DFT results

We ran transition-state theory on r²SCAN+rVV10 on the reaction N-H* + HfCl4 → N-HfCl3* + HCl at a full inhibitor layer of CF3COOH (bound by CF3COOH + NH2* → C2O2F3* + NH3; 3.4 per nm²), less one molecule per cell, on amorphous Si$_{3}$N$_{4}$ surface with 4.3 NH$_{2}$ nm⁻² and 4.3 NH nm⁻² (1.16 nm² cell, gas at 10 Pa) (remark: not checked against measurements; its edge-sharing tetrahedra may be unusually reactive; one patch of a glass that a learned potential made; the slab has a lower form; with estimated vibrations) and found that its Arrhenius activation energy of the reaction from the adsorbed state at 250 °C is 0.88 eV, its log10 of the frequency factor for reaction of the adsorbed molecule in s⁻¹ at 250 °C is 13.1, its log10 of the surface reaction rate constant relative to the adsorbed state, k in s⁻¹, T = 250 °C is 4.6, its log10(k_−1/s⁻¹) for the reverse step at 250 °C is 11.3, its Arrhenius desorption energy E$_{des}$ of the gaseous product, T = 250 °C is 0.34 eV and its log10 A (s⁻¹) for desorption of the gaseous product at 250 °C is 15.8.

We ran r²SCAN on HSE06 geometries on the (C$_{\mathrm{O}}$ + H$_{\mathrm{i}}$) complex in sapphire (Al$_{2}$O$_{3}$) (charge 0, spin 1/2, about C1 symmetry, nucleus: C with 1 H at 1.09 Å and 4 Al at 1.96 to 2.08 Å, part of the defect and with the most spin) (remark: in a test radical the isotropic part was over 25% off the all-electron value) and found that its isotropic HFCC for ¹³C is 98.4 MHz and its anisotropic ¹³C HFC A$_{aniso}$ (A∥ = A$_{iso}$ + 2A_aniso) is 68.7 MHz.

We ran RPBE//rev-vdW-DF2 on the surface reaction Al(CH$_{3}$)Cl$_{2}$_ads → Al(CH$_{3}$)Cl_ads + Cl_ads on CoAl(110), Al/Co termination (remark: this method puts whole depositions too far uphill) and found that its ΔE$_{rxn}$ (species adsorbed separately) is -0.30 eV.

When the reaction Si-H* + SiMe3(NMe2) → Si-SiMe3* + HNMe2 (SiMe3(NMe2) = (dimethylamino)trimethylsilane) on α-cristobalite SiO$_{2}$(101) surface with 4.9 Si-H groups per nm² (1.63 nm² cell, gas at 10 Pa) is calculated with transition-state theory on optB88-vdW//r²SCAN+rVV10 (remark: r2SCAN+rVV10 missed its lab check on sticking probabilities; with estimated vibrations), the log10 of the site-normalised net rate (s⁻¹) at 150 °C, parallel reactions not considered is -19.2, the log10 of the site-normalised net rate (s⁻¹) at 250 °C, parallel reactions not considered is -16.1, the log10 of the site-normalised net rate (s⁻¹) at 350 °C, parallel reactions not considered is -14.0 and the log10 of the site-normalised net rate (s⁻¹) at 450 °C, parallel reactions not considered is -12.4.